Calculations on a (11-20)-oriented surface of Ga2SrYZn2 (P-3m1) (film thickness 8.9 Å) with DFT (r2SCAN) yield a surface energy of 1.2 J/m2.
Calculations on AsB2Ta3 (P6_3/mmc) with DFT (r2SCAN) yield a cell parameter a of 3.348 angstrom and a length of lattice vector c of 17.11 angstrom.
Calculations on Mo-site Nb (Nb_Mo) in C2MoTi (R-3m) (substituted fraction x = 1/7) with DFT (r2SCAN) yield a density of states N(E) averaged over approximately EF ± 0.4 eV of 0.327 states/eV per atom.
With HSE12, we obtain for a (110)-cut slab of ordered W0.5Mo0.5Ge2 (thickness ≈ 9 Å, Ta substituted for the outermost Mo) a calculated VBM–CBM gap of 0.0 eV.
With hybrid DFT (HSE06), we obtain for a (11-20)-oriented surface of Ba2CuLiP2 (P-6m2) (film thickness 4.3 Å) a ⟨dNN⟩ of 2.538 angstrom, a vertical distance between the film's topmost and bottommost nuclei of 2.632 angstrom and a shortest interatomic contact of 2.221 angstrom.
Calculations on the (001) surface of Sn3Se4 (C2/m) (18.6 Å film) with DFT (r2SCAN) yield a WF of 5.1 eV.
Calculations on a (110)-cut slab of Ag8ScZn2 (≈8-Å-thick layer, indices in the ordered crystal's lattice basis) with hybrid DFT (HSE06) yield a calculated VBM–CBM gap of 0.0 eV.
Calculations on the (010) surface of LaSbP2 (Cm) (4.0 Å film) with PBEsol+D3(BJ) (remark: doubtful: it includes the strain energy of another functional's geometry) yield a surface energy of 1.0 J/m2.
Calculations on ordered MgS0.2Se0.8 (I-4) with DFT (PBEsol) yield a calculated VBM–CBM gap of 2.6 eV.
Calculations on Zn-site Cd (Cd_Zn) in Mg5Zn4 (I4/mmm) (substituted fraction x = 1/12) with BEEF-vdW yield a density of states N(E) averaged over approximately EF ± 0.4 eV of 0.357 states/eV per atom.
With TASK, we obtain for CaMgZn2Se4 (Amm2) (remark: doubtful) a harmonic mean of the directional hole effective masses of 1.653 mₑ.
Calculations on Pt-site B (B_Pt) in PtS (P4_2/mmc) (substituted fraction x = 1/16) with DFT (PBEsol) (remark: doubtful: the moment doesn't fit the electron count, so bands are partly filled on this k-mesh) yield a total spin magnetic moment of the cell of 0.671 μB and a maximum atom-resolved spin moment of 0.197 μB.
With DFT (r2SCAN), we obtain for Si substituting for Co in Co3N (P6322) (1 in 18) an energy of substitution of -0.4 eV.
Calculations on a neutral Fe vacancy in CaLaFe2O6 (R32) (40-atom cell) with DFT (r2SCAN) (remark: doubtful) yield a density of states N(E) averaged over approximately EF ± 0.4 eV of 0.141 states/eV per atom and a spin polarisation in the vicinity of the Fermi level of 16.70 %.
Calculations on a (110)-oriented surface of Cu4RhZn5 (P4/mmm) (film thickness 8.3 Å) with r2SCAN+SOC yield a WF of 4.7 eV.
Calculations on a neutral La vacancy in La2FeAlO6 (I4/m) (40-atom cell) with OFR2 (remark: not the ground state) yield a total spin magnetic moment of the cell of 7 μB and a maximum atom-resolved spin moment of 1.494 μB.
Calculations on Sc substituting for Nb in C15 NbCr2 (Fd-3m) (1 in 8) with DFT (r2SCAN) yield an energy of substitution of 0.2 eV.
With DFT (r2SCAN), we obtain for a neutral missing Sn atom (V_Sn) in Nb2Sn (I4/mmm) (27 atoms per supercell) a density of states N(E) averaged over approximately EF ± 0.4 eV of 0.673 states/eV per atom.
Calculations on a neutral missing Ti atom (V_Ti) (site 2 of 4) in C10CrTi8W (C2/m) (40-site supercell, all Δμ = 0 relative to the elemental phases) with DFT (r2SCAN) yield an E_f of 9.1 eV.
Calculations on a (110)-oriented surface of CrGaRuV (F-43m) (film thickness 8.4 Å) with SCAN+rVV10 (remark: doubtful) yield a WF of 4.8 eV.
With r2SCAN+SOC, we obtain for a neutral missing Ge atom (V_Ge) (site 1 of 5) in Ge7Se7SnTe (Pmm2) (32-site supercell, all Δμ = 0 relative to the elemental phases) (remark: doubtful: it includes the strain energy of another functional's geometry) an E_f of 0.0 eV.
With SOGGA, we obtain for Au2Nb3 (I4/mmm) a density of states N(E) averaged over approximately EF ± 0.4 eV of 0.665 states/eV per atom.
With DFT (r2SCAN), we obtain for K-site Ca (Ca_K) (14-fold site) in K3Sb2 (C2/c) (substituted fraction x = 1/18) a cell parameter a of 9.131 angstrom, a b-axis lattice constant of 9.556 angstrom, a length of lattice vector c of 9.103 angstrom, a mean dopant-site bond length (CN = 14) of 3.924 angstrom and a volumetric strain based on volume per atom of -2.478 %.
Calculations on ordered Ga0.5Al0.5P (Cm) with DFT (LDA) yield a harmonic mean of the directional hole effective masses of 0.267 mₑ.